Simulation summary

Compound  Theory  Reaction enthalpy for bond cleavage at 298 K [kJ/mol]
gas-phase reaction MnBr → Mn + Br  ωB97M(2)//PBE0-D3(BJ)  293.8